- Fe3RuGa2 [P1]: HSE06 hybrid DFT (remark: doubtful: it includes the strain energy of another functional's geometry) energy of mixing ΔE$_{mix}$ (reference states: Fe$_2$Ga and Ru$_2$Ga, both in space group Cmcm) -61.31 meV atom⁻¹